When tetragonal perovskite lead titanium oxide (-1.6% strain applied along the [001] axis) is calculated with HSE06 hybrid DFT, the computed direct gap E_g,dir is 3.940 eV.
When manganese silicide (P6₃/mmc) (initialized in the NiAs-type phase) is calculated with DFT (PBEsol), the ΔE_f is -0.40 eV atom⁻¹. In the lab, MnSi (P213) shows a formation enthalpy of -60.2 kJ/mol.
When Tl₃PBr₆ (Fm-3m) (under an applied pressure of 1 GPa) is calculated with PBE0@PBE, the computed E_gap is 1.44 eV.
We ran rev-vdW-DF2 on PIN (Pmm2) and found that its m_h* (harmonic average over directions) is 0.744 m0.
We ran MS2 on AgCuIn₂ (P4mm) (remark: doubtful) and found that its mean carrier speed at the Fermi energy is 9.728 10⁵ m/s.
When SnSiGe2 (P-4m2) is calculated with rVV10 (remark: doubtful: it includes the strain energy of another functional's geometry), the ΔE_f is 0.09 eV atom⁻¹.
We ran PBE+U on nickel monoxide (R-3m) (+3% strain applied along the [11-20] axis) and found that its max. atomic spin moment m_s is 1.712 Bohr magnetons. In experiments on unstrained NiO (rhombohedral, R-3m), the ordered moment is 2 μB (for Ni, neutron diffraction).
We ran DFT (PBE) on Pb2HgTe3 (Immm) and found that its ΔE_f is -0.25 eV atom⁻¹.
We ran revTPSS on Pt₃IrGe₂Si₂ (Pm) and found that its DOS within ~0.2 eV of E_F is 0.244 states/eV per atom.
When Zr₃NbN₄ (Imma) is calculated with DFT (PBE), the DOS within ~0.4 eV of E_F is 0.405 states/eV per atom and the energy per atom referenced to the P4/mmm atomic arrangement is 0.456 meV per atom.
When MnSbO₃ (R3m) (ε_biax = -1% in the (0001) plane) is calculated with MACE-MPA-0 (machine-learned potential), the elastic strain energy is 1.694 meV per atom and the average in-plane stress (tensile positive) is -2.102 GPa.
We ran r2SCAN meta-GGA on V3Pt (Pm-3n) (on the lattice of Ti3Pt) and found that its DOS within ~0.2 eV of E_F is 1.468 states/eV per atom and its max. atomic spin moment m_s is 0.005 Bohr magnetons.